formula & space group & theory & mean imaginary dielectric constant ε₂ due to interband transitions at wavelengths of 800 to 2500 nm \\
\hline
V$_2$W$_5$ & #12 & r²SCAN & 35 \\
Mg$_2$RhGa$_3$ & #15 & r²SCAN & 33 \\
ScZr$_5$P$_6$ & #12 & r²SCAN & 14 \\
Nb$_2$CuP & #11 & r²SCAN & 41 \\
TaV$_2$Ir & #131 & r²SCAN & 61 \\
ScRhIrSn & #119 & r²SCAN & 13 \\
ZrIrAl & #62 & r²SCAN & 40 \\
ScZrCS & P63mc & r²SCAN & 2.0 \\
La$_3$Ru$_2$Si$_4$ & #12 & r²SCAN & 31 \\
BaSr$_2$LaIn$_4$ & #166 & r²SCAN & 24 \\
orthorhombic CDyRu2Si & Cmcm & r²SCAN & 30 \\
Sc2RuGe2 & P4/mbm & r²SCAN & 18 \\
Mg$_2$TiRh$_3$ & #123 & r²SCAN & 39 \\
Zr$_2$PdZn$_{16}$ & #160 & r²SCAN & 42 \\
Ba$_2$IrBiN & #123 & r²SCAN+rVV10 & 14 \\
Hf$_2$RhPt$_5$ & #55 & r²SCAN & 18 \\
Ba$_2$YAg$_3$Bi$_4$ & #115 & r²SCAN+rVV10 & 10 \\
Fe$_2$CuGe$_2$ & #51 & r²SCAN & 30 \\
CaRu$_2$Sb$_3$ & #63 & r²SCAN & 18 \\
RuPd$_8$ & #139 & r²SCAN & 57 \\
TiTa$_3$Ga$_2$C$_2$ & #156 & r²SCAN & 29 \\
CoPt2Cu & R-3m & r²SCAN & 42 \\
PdNb4Se8 & P63/mmc & r²SCAN & 15 \\
MnPdPt$_2$ & #123 & r²SCAN & 33 \\